First-principles data

Q: What does DFT-LDA give for TiSnBa2O6 (space group #99) (+4.5% shear strain between [001] and [100]) (remark: doubtful)?
A: The orientationally averaged effective hole mass (harmonic average) is 1.096 m₀.

Task: estimate the r2SCAN+rVV10 result for AlInCu2O4 (space group #10) (-2.4% biaxial strain in the (001) plane).
Answer: electron effective mass m* 0.54 m₀

Task: estimate the PBE+U result for Mn3In2ScO9 (space group #165).
Answer: cell volume per atom 12 Å^3/atom

Q: What does GGA-PBEsol give for CuBa2HgO4 (space group #123)?
A: The formation enthalpy is -1.7 eV per atom.

Q: What does PBE+D3(BJ) give for orthorhombic MgGeN2 (space group #33) (-1% biaxial strain in the (001) plane)?
A: The cell volume per atom is 12 Å^3/atom.

Task: estimate the GGA-PBE result for GaZn5Co6Hf (space group #187).
Answer: formation enthalpy -0.1 eV per atom

Q: What does GGA-PBE give for Al2Pt (space group #139) (on the lattice of CoAl2)?
A: The C44 is 131.0 GPa.

Task: estimate the PET-OMat-S (machine-learned potential) result for Sb2FeNiS2 (space group #6) (remark: without LO-TO splitting).
Answer: highest Γ-point phonon frequency 305 1/cm